Simulation summary

thermal ALD of Rh on Rh(111) from Rh(Me-amd)(CO)2, then O3, then H2, doses: 10 Pa for 2 s then 100 Pa for 10 s then 100 Pa for 10 s, with 5 s purges, Me-amd: N,N'-dimethylacetamidinate by a mean-field microkinetic model on optB88-vdW//rev-vdW-DF2 (worse than guessing on published processes) (remark: this model missed its lab check; depends on steps whose barriers are unknown; the model has no sink for the precursor's carbon, so any that stays limits growth; no growth of Rh, with solid C favoured; that may be false, as this functional puts deposition too far uphill; not yet steady) => net GPC (Rh, 100 °C) 0.064 atoms/nm²